Calculated properties

## LiS in P63/mmc
LDA results
theoretical band gap: 0.89 eV

## Sn₃SiO₈ in No. 5
PBE results
theoretical band gap: 1.35 eV

## Ba4Ti3O10 in Cmce
rSCAN results
theoretical band gap: 2.25 eV

## In₇Te₁₀ in No. 155, (112̄0) in-plane biaxial strain of -1.2%
HSE06@PBE results
theoretical band gap: 1.63 eV